Q: What does HSE06 give for the In3Zr5(110) surface [Fmmm] (10.2 Å thick film)?
A: The work function is 4.14 eV.

Q: What does PBEsol give for the GaNiLa(11-20) surface [P63/mmc] (4.3 Å thick film)?
A: The work function is 3.58 eV.

Task: estimate the PBEsol result for the (110) surface of IrCo2Ga [F-43m] (6.2 Å film).
Answer: work function 5.00 eV

Q: What does PBEsol give for the Ga3FeNb2(10-10) surface [P63/mmc] (8.7 Å thick film)?
A: The work function is 4.06 eV.

Q: What does r2SCAN give for a (100) film of Sc2Au2Zn3 (about 9 Å thick (on the ordered crystal's own axes), with Pt for the outermost Au)?
A: The work function is 3.57 eV.

Task: estimate the LDA result for the L12 Ni3Pt(111) surface [Pm-3m] (8.3 Å thick film).
Answer: work function 5.62 eV

Q: What does HSE06 give for the Zr3YC2S2(11-20) surface [P3m1] (5.2 Å thick film)?
A: The work function is 2.95 eV.

Task: estimate the HSE06 result for the IrNb8(100) surface [I4/mmm] (14.5 Å thick film).
Answer: work function 3.63 eV

Q: What does PBEsol give for the Pd8Fe2Sb(100) surface [C2/m] (6.7 Å thick film)?
A: The work function is 4.56 eV.

Q: What does HSE06 give for the Co5Zr4Sc(110) surface [P4/mmm] (8.9 Å thick film) (remark: doubtful)?
A: The work function is 3.95 eV.

Task: estimate the r2SCAN result for the Al2NiRhLa(100) surface [P4/nmm] (4.3 Å thick film).
Answer: work function 2.58 eV

Q: What does PBEsol give for the Al3Ga2Mg2(100) surface [C2/m] (4.7 Å thick film)?
A: The work function is 4.09 eV.

Task: estimate the SG4 result for a thin film exposing the (100) face of Pd4SrSi4 (thickness ≈ 8 Å, indices referred to the ordered cell, Cu substituted for the outermost Pd).
Answer: work function 4.18 eV

Task: estimate the PBEsol result for the ordered WGe0.5Si1.5(010) surface [Immm] (4.0 Å thick film).
Answer: work function 4.52 eV

Q: What does r2SCAN give for the (001) surface of WSTe [F-43m] (15.2 Å film)?
A: The work function is 4.75 eV.

Q: What does PBEsol give for a thin film exposing the (100) face of Cu5Pd7 (~7 Å thick ({10-10} of the parent hexagonal lattice), outermost Cu replaced by Ni)?
A: The work function is 5.13 eV.

Task: estimate the vdW-DF3-opt2 result for a (110) film of La8PtAu2 (about 10 Å thick (on the ordered crystal's own axes), with Y for the outermost La).
Answer: work function 3.22 eV

Q: What does PBEsol+SOC give for the AlNiGd(10-10) surface [P-62m] (5.9 Å thick film)?
A: The work function is 2.89 eV.

Q: What does PBEsol give for the (110) surface of WN [Pm-3m] (12.5 Å film)?
A: The work function is 3.76 eV.
As measured, WN (phase not stated) has a work function of 5 eV.

Q: What does LDA+SOC give for the WUC2(001) surface [Pnma] (11.0 Å thick film)?
A: The work function is 5.06 eV.

Task: estimate the EV93 result for the CuLaMg(10-10) surface [P-62m] (19.8 Å thick film).
Answer: work function 2.50 eV

Q: What does PBEsol give for a thin film exposing the (110) face of AgPdSr2 (≈13 Å thick, Ag → Cu substitution at the outermost Ag sites)?
A: The work function is 2.48 eV.

Task: estimate the HSE12 result for the Al2ScSi2(0001) surface [P-3m1] (6.2 Å thick film).
Answer: work function 4.22 eV

Task: estimate the r2SCAN+SOC result for the (110) surface of Ir3Zn7 [C2/m] (14.7 Å film).
Answer: work function 4.37 eV

Task: estimate the r2SCAN+SOC result for the (110) surface of Hf5NbRh4 [P4/mmm] (9.3 Å film).
Answer: work function 4.10 eV

Q: What does rev-vdW-DF2 give for the Al4CuRu(100) surface [P4/nbm] (11.9 Å thick film)?
A: The work function is 4.42 eV.

Task: estimate the r2SCAN result for the Al2CuNi(110) surface [P4/mmm] (4.1 Å thick film).
Answer: work function 4.81 eV

Task: estimate the HISS result for the (110) surface of Ba5Sr4Mg [P4/mmm] (9.2 Å film).
Answer: work function 2.46 eV

Q: What does r2SCAN+SOC give for the CuPt5(110) surface [P4/mmm] (7.8 Å thick film)?
A: The work function is 5.51 eV.

Task: estimate the PBEsol result for a (101) slab of khatyrkite (CuAl2) (5.6 Å thick film).
Answer: work function 4.47 eV

Task: estimate the HSE06 result for the Sc4CS3(100) surface [I4/mmm] (10.1 Å thick film).
Answer: work function 2.64 eV

Task: estimate the r2SCAN+D4 result for the AuRbCsP(010) surface [Ama2] (11.4 Å thick film).
Answer: work function 2.04 eV